First-principles data

r2SCAN+rVV10//rev-vdW-DF2 gives the reaction Rh(cyclo[CH2CH2CHCHCH2CHCHCH])(acac)* → Rh(acac)* + cyclo[CH2CH2CHCHCH2CHCHCH]* on Rh(111) (acac: acetylacetonate) (remark: the same calculation in rev-vdW-DF2 missed its lab check; the path may rise further; only an estimate, as no saddle converged; the slab's lower magnetic state isn't used) an energy barrier for the surface reaction from the adsorbed initial state of 1.87 eV.

HSE06 gives a complex of F at an interstitial site and F at an interstitial site (Fᵢ–Fᵢ) in cubic In₂O₃ (charge -1, spin 1/2, about C1 symmetry, nucleus: In with 6 O at 2.07 to 2.21 Å, 2.13 Å from the atom with the most spin) (remark: the isotropic part lacks core polarization) an A_iso(¹¹⁵In) of -94.1 MHz and an axial component of the ¹¹⁵In hyperfine tensor, (A∥ − a_iso)/2 of -2.10 MHz.